DFT results

With HSE06 ΔSCF on r2SCAN+rVV10 geometries, we obtain for a surface Al atom (bonded to 3 O, and to O of the adsorbate; 0.3 Å above the adsorbate-free surface's top heavy atom) beside intact adsorbed iPrOH on bare, unpassivated (0001) surface of the α polymorph of Al$_{2}$O$_{3}$ (surface coverage 0.73 nm⁻²) a core-level Al 2p3/2 binding-energy shift (relative to the substrate's own line) of -0.06 eV.